Computed values

Within r2SCAN, the (20-21) face of Al₃Os [P6₃/mmc, #194] is found to have a surface energy of 1.80 J/m².